one adsorbed Rh atom at a B-type step (triangular microfacet) of Rh(111) with an alternating Rh–W step edge by transition-state theory on r2SCAN+rVV10 with PBEsol's prefactor (remark: this method missed its lab check on barriers; the slab's magnetism may be an artefact; the added element's arrangement is assumed) -> adatom jump rate per path on the terrace at 25 °C 7.6e+07 s⁻¹, adatom jump rate per path on the terrace at 100 °C 6.2e+08 s⁻¹, adatom jump rate per path on the terrace at 250 °C 6.7e+09 s⁻¹, adatom jump rate per path on the terrace at 400 °C 2.5e+10 s⁻¹